Within M05-2X, Mo2STe3 (P-6m2, No. 187) is found to have a calculated width of the largest electronic gap close to EF of 1.960 eV and a calculated energy gap between occupied and unoccupied states of 1.960 eV.
A Cl(Se) center (site 4 of 8) in Hf2ZrTiSe8 (P1, No. 1) (1 in every 16 substituted) was studied in HSE06+D3(BJ), where its calculated width of the largest electronic gap close to EF equals 0.277 eV and its calculated energy gap between occupied and unoccupied states equals 0.000 eV.
Within HSE06, a Hf(V) center (site 3 of 3) in Ba2V3O9 (P2_1, No. 4) (1 in every 6 substituted) (remark: doubtful) is found to have a calculated width of the largest electronic gap close to EF of 3.474 eV.
A Sb(Se) center (site 4 of 4) in BeZn3Se4 (R3m, No. 160) (1 in every 16 substituted) was studied in HSEsol (remark: doubtful: the run may have ended in a false, metastable or unconverged electronic or spin state), where its calculated width of the largest electronic gap close to EF equals 1.589 eV, its total spin moment per cell equals 0.000 μB and its largest local magnetic moment (spin contribution) equals 0.000 μB.
An O(F) center (3-fold site) in LiCaUF8 (I-4, No. 82) (6.25% O doping) was studied in HSE06 (remark: doubtful), where its calculated width of the largest electronic gap close to EF equals 3.136 eV.
lithium niobite (R3m, No. 160) was studied in HSE06, where its calculated width of the largest electronic gap close to EF equals 2.450 eV and its calculated energy gap between occupied and unoccupied states equals 2.450 eV.
BaMg2S3 (Immm, No. 71) was studied in vdW-DF2, where its calculated width of the largest electronic gap close to EF equals 2.189 eV and its calculated energy gap between occupied and unoccupied states equals 2.189 eV.
A Ga(As)^0 center in GaAlPAs (Pmm2, No. 25) (32-atom supercell) was studied in LDA (remark: doubtful), where its calculated width of the largest electronic gap close to EF equals 0.271 eV.